Formula	Symmetry	System	Theory	Remark	Result
In2BiTe4	P4/nnc	(100)-oriented surface, outermost layer Te, subsurface Te and BiIn2	r2SCAN+rVV10	-	surface formation energy 0.31 J/m2
In2ZnSe2S2	P1	point defect V_Zn	DD-RSH-CAM	further charges may be stable	ε(3+/2+) − E_v 0.11 eV; E_c − ε(3+/2+) 2.51 eV; ε(2+/0) − E_v 0.56 eV; E_c − ε(2+/0) 2.06 eV; acceptor ionization energy (0/-) 1.23 eV; E_c − ε(0/-) 1.39 eV
BiAu2Er5	I4/mcm	(101)-oriented surface, outermost layer a half layer of Er, subsurface Er and Er and, on the other side, outermost layer a half layer of Er, subsurface Au	r²SCAN	-	avg. surface energy γ_s 1.24 J/m2; mean tensile surface stress averaged over in-plane directions 0.5 N/m
In2Mg2Ca2N	I41/amd	(100)-oriented surface, outermost layer In2Mg2Ca2N, subsurface In2Mg2Ca2N	r²SCAN	-	isotropic surface stress f (tensile positive) 1.5 N/m
Al2Ag2SeS3	C2	point defect Mg_Al, in the growth that favours it most	r2SCAN with HSE06 band edges	-	formation energy (E_F = E_g/2) 0.39 eV
bixbyite In2O3	-	(V_O + Sn_In) complex	HSE06	-	binding energy E_b (positive = bound) for Fermi level at the host's own trapped hole's level -0.94 eV; binding energy E_b (positive = bound) for E_F at midgap -0.94 eV; binding energy E_b (positive = bound) for E_F at the CBM -0.05 eV; binding energy E_b (positive = bound) for neutral pair from neutral constituents -0.05 eV
Al2TeSe2	I41md	point defect H_i	r2SCAN+rVV10 with HSE06 band edges	-	ε(+/-) − E_v 1.39 eV; E_c − ε(+/-) 1.90 eV
orthorhombic ZnSiN2	Pna21	N vacancy, site 4a at 0.11 0.15 0.41, in the growth that favours it most	r2SCAN with HSE06 band edges	further charges may be stable	formation energy (charge +3, Fermi level at VBM) -1.17 eV; formation energy (charge +2, Fermi level at VBM) -0.25 eV; formation energy (charge +1, Fermi level at VBM) 0.62 eV; formation energy (charge 0, Fermi level at VBM) 4.24 eV; formation energy (charge -1, Fermi level at VBM) 8.20 eV; formation energy (charge -2, Fermi level at VBM) 12.86 eV